First-principles data

When an O atom (bonded to 2 In, 1 Ga and 1 Zn; 2.88 Å from the defect) at interstitial H (charge -1; as a hydroxyl; nearest metals Zn at 2.2 Å, In at 2.4 Å, In at 2.6 Å, In at 2.8 Å and Ga at 3.3 Å) in amorphous indium gallium zinc oxide with an atomic ratio of In:Ga:Zn = 2:3:1 is calculated with HSE06 on r2SCAN geometries (remark: such values missed their lab check; a learned potential made the glass; metals trap two of the electrons, and in HSE06 such forms are almost never as stable as charge +1; the sign means little, as η is near 1), the quadrupole coupling C_Q of ¹⁷O is -2.49 MHz.
We ran r²SCAN on an O atom (bonded to 3 Ga; 3.88 Å from the defect) at interstitial H (charge +1; as a hydroxyl; nearest metals Ga at 2.3 Å, Ga at 2.6 Å, Ga at 2.8 Å, Ga at 2.8 Å and Ga at 2.8 Å) in amorphous In-Ga oxide (In:Ga = 1:5) (remark: such values missed their lab check; a learned potential made the glass) and found that its quadrupole coupling C_Q of ¹⁷O is 6.00 MHz and its field-gradient asymmetry η is 0.47.
We ran r²SCAN on an O atom (bonded to 1 In and 2 Ga; 1.59 Å from the defect) at interstitial H (charge +1; as a hydroxyl; nearest metals Zn at 2.3 Å, In at 2.4 Å, Ga at 2.6 Å, In at 2.6 Å and Ga at 2.8 Å) in amorphous indium gallium zinc oxide with an atomic ratio of In:Ga:Zn = 1:2:1 (remark: such values missed their lab check; a learned potential made the glass) and found that its quadrupole coupling C_Q of ¹⁷O is 3.80 MHz and its field-gradient asymmetry η is 0.61.
We ran HSE06 on r2SCAN geometries on an O atom (bonded to 2 In and 2 Zn at 1.99 to 2.32 Å) in a-InZnO (In:Zn = 2:1) (defect-free, melt-quenched sample 8) (remark: such values missed their lab check; a learned potential made the glass) and found that its quadrupole coupling C_Q of ¹⁷O is 2.59 MHz.
We ran HSE06 on r2SCAN geometries on an O atom (bonded to 3 Ga and 1 Zn; 2.94 Å from the defect) at an O vacancy holding one H (charge +1; as H on metal; the missing O was bonded to 1 In and 3 Ga; nearest metals Ga at 1.9 Å, Ga at 2.1 Å, Ga at 2.5 Å, In at 2.5 Å and Ga at 3.2 Å) in amorphous indium gallium zinc oxide with an atomic ratio of In:Ga:Zn = 1:4:1 (remark: such values missed their lab check; a learned potential made the glass) and found that its quadrupole coupling C_Q of ¹⁷O is 3.28 MHz.
When an O atom (bonded to 2 In and 1 Ga; 1.59 Å from the defect) at interstitial H (charge +1; as a hydroxyl; nearest metals In at 2.5 Å, In at 2.5 Å, In at 2.7 Å, Ga at 2.7 Å and Ga at 2.7 Å) in a-InGaO (In:Ga = 1:2) is calculated with HSE06 on r2SCAN geometries (remark: such values missed their lab check; a learned potential made the glass), the quadrupole coupling C_Q of ¹⁷O is 4.13 MHz.
We ran HSE06 on r2SCAN geometries on an O atom (bonded to 1 In and 3 Zn at 1.92 to 2.37 Å) in amorphous indium gallium zinc oxide with an atomic ratio of In:Ga:Zn = 2:1:3 (defect-free, melt-quenched sample 7) (remark: such values missed their lab check; a learned potential made the glass) and found that its quadrupole coupling C_Q of ¹⁷O is 3.88 MHz.
We ran HSE06 on r2SCAN geometries on an O atom (bonded to 1 Ga and 2 Zn at 1.82 to 1.91 Å) (the higher in coupling of 2 such) in a-GaZnO (Ga:Zn = 2:1) (defect-free, melt-quenched sample 4) (remark: such values missed their lab check; a learned potential made the glass) and found that its quadrupole coupling C_Q of ¹⁷O is 6.04 MHz.
We ran HSE06 on r2SCAN geometries on an O atom (bonded to 3 Ga and 1 Zn; 3.96 Å from the defect) at an O vacancy holding one H (charge +1; as H on metal; the missing O was bonded to 3 Ga; nearest metals Ga at 1.9 Å, Ga at 2.0 Å, Ga at 2.3 Å, Ga at 3.4 Å and Ga at 3.4 Å) in a-GaZnO (Ga:Zn = 5:1) (remark: such values missed their lab check; a learned potential made the glass) and found that its quadrupole coupling C_Q of ¹⁷O is 4.35 MHz.
We ran r²SCAN on an O atom (bonded to 1 In, 1 Ga and 1 Zn; 3.35 Å from the defect) at an O vacancy (charge +2; the missing O was bonded to 1 In, 1 Ga and 2 Zn; nearest metals Zn at 1.5 Å, Ga at 2.3 Å, In at 2.4 Å, Ga at 3.2 Å and Zn at 3.3 Å) in amorphous InGaZnO4 of low density (5.53 g/cm³) (remark: such values missed their lab check; a learned potential made the glass) and found that its quadrupole coupling C_Q of ¹⁷O is 4.21 MHz and its field-gradient asymmetry η is 0.74.
When an O atom (bonded to 2 Ga and 2 Zn; to 2 Ga and 1 Zn without the defect; 2.66 Å from the defect) at an O vacancy holding two H (charge 0; as two H on metals; the missing O was bonded to 2 Ga and 1 Zn; nearest metals Ga at 1.8 Å, Ga at 2.1 Å, Zn at 2.1 Å, Ga at 3.5 Å and Zn at 3.7 Å) in a-GaZnO (Ga:Zn = 1:1) is calculated with HSE06 on r2SCAN geometries (remark: such values missed their lab check; a learned potential made the glass; the sign means little, as η is near 1), the quadrupole coupling C_Q of ¹⁷O is 2.84 MHz.
When an O atom (neighbours Ga at 1.86 Å (which has 4 O), In at 2.25 Å (5 O), In at 2.35 Å (6 O), In at 2.41 Å (6 O); 2.4 Å from the defect) at an O vacancy (charge 0; the missing O was bonded to 1 In and 2 Ga; nearest metals Ga at 1.7 Å, Ga at 2.0 Å, In at 2.4 Å, In at 2.9 Å and Ga at 3.7 Å) in a-InGaO (In:Ga = 2:1) is calculated with LAK on r2SCAN geometries (remark: such values missed their lab check; a learned potential made the glass; it may ionize in a larger cell; the sign means little, as η is near 1), the quadrupole coupling C_Q of ¹⁷O is -3.33 MHz and the field-gradient asymmetry η is 0.93.
We ran LAK on r2SCAN geometries on an O atom (bonded to 2 In and 1 Zn; to 2 In and 2 Zn without the defect; 3.23 Å from the defect) at an O vacancy holding one H (charge +1; as H on metal; the missing O was bonded to 2 In and 2 Zn; nearest metals Zn at 1.5 Å, In at 2.2 Å, In at 2.3 Å, Zn at 2.3 Å and Zn at 3.4 Å) in amorphous In-Ga-Zn oxide (In:Ga:Zn = 3:1:1) (remark: such values missed their lab check; a learned potential made the glass; the sign means little, as η is near 1) and found that its quadrupole coupling C_Q of ¹⁷O is -3.68 MHz.
When an O atom (neighbours Ga at 1.94 Å (which has 3 O), In at 2.13 Å (5 O), In at 2.17 Å (6 O); 2.64 Å from the defect) at an O vacancy holding one H (charge -1; as H on metal; the missing O was bonded to 2 In and 2 Ga; nearest metals Ga at 1.9 Å, In at 2.1 Å, In at 2.2 Å, Ga at 2.3 Å and Ga at 3.6 Å) in amorphous In-Ga oxide (In:Ga = 1:1) is calculated with HSE06 on r2SCAN geometries (remark: such values missed their lab check; a learned potential made the glass; metals trap two of the electrons, and in HSE06 such forms are almost never as stable as charge +1), the quadrupole coupling C_Q of ¹⁷O is 5.27 MHz and the field-gradient asymmetry η is 0.18.
We ran HSE06 on r2SCAN geometries on an O atom (bonded to 1 In and 3 Zn; 3.43 Å from the defect) at interstitial H (charge -1; as a hydroxyl; nearest metals In at 2.4 Å, In at 2.5 Å, Zn at 2.6 Å, Zn at 2.8 Å and In at 3.0 Å) in a-InZnO (In:Zn = 1:3) (remark: such values missed their lab check; a learned potential made the glass; it may ionize in a larger cell; metals trap two of the electrons, and in HSE06 such forms are almost never as stable as charge +1) and found that its quadrupole coupling C_Q of ¹⁷O is 1.29 MHz.
When an O atom (bonded to 4 Zn; 2.49 Å from the defect) at an O vacancy holding one H (charge +1; as H on metal; the missing O was bonded to 1 Ga and 2 Zn; nearest metals Zn at 1.7 Å, Zn at 1.8 Å, Ga at 2.9 Å, Zn at 3.0 Å and Zn at 3.5 Å) in amorphous Ga-Zn oxide (Ga:Zn = 1:5) is calculated with r²SCAN (remark: such values missed their lab check; a learned potential made the glass), the quadrupole coupling C_Q of ¹⁷O is 3.94 MHz and the field-gradient asymmetry η is 0.68.
We ran HSE06 on r2SCAN geometries on an O atom (bonded to 2 In and 1 Ga at 1.89 to 2.12 Å) in amorphous indium gallium zinc oxide with an atomic ratio of In:Ga:Zn = 10:1:1 (defect-free, melt-quenched sample 7) (remark: such values missed their lab check; a learned potential made the glass) and found that its quadrupole coupling C_Q of ¹⁷O is 4.36 MHz.
When an O atom (bonded to 2 Ga and 1 Zn at 1.83 to 2.06 Å) in amorphous indium gallium zinc oxide with an atomic ratio of In:Ga:Zn = 3:2:1 (defect-free, melt-quenched sample 7) is calculated with r²SCAN (remark: such values missed their lab check; a learned potential made the glass; the sign means little, as η is near 1), the quadrupole coupling C_Q of ¹⁷O is 3.38 MHz and the field-gradient asymmetry η is 0.98.